Simulation summary

We ran r2SCAN+rVV10 on monoclinic Ni5CoSe12 [No. 12] and found that its magnetization M is 0.00 μ_B/atom.
When B20 CoGe [P213] is calculated with DFT-r2SCAN, the cobalt electric field gradient (Vzz) is -1.98 ×10²¹ V/m², the EFG asymmetry (Co) is 0.71, the magnitude of CQ(Co) is 20.1 MHz, the maximum cobalt nuclear quadrupole resonance (NQR) frequency is 4.08 MHz, the germanium electric field gradient (Vzz) is -7.91 ×10²¹ V/m² and the EFG asymmetry (Ge) is 0.03.
When tetragonal La4Si2Sb [No. 122] is calculated with DFT-r2SCAN, the formation enthalpy is -0.95 eV per atom.
When AgCu2SiSe4 [I-42m] is calculated with DFT-r2SCAN, the average interband ε₂ between 800 and 2500 nm is 5.8.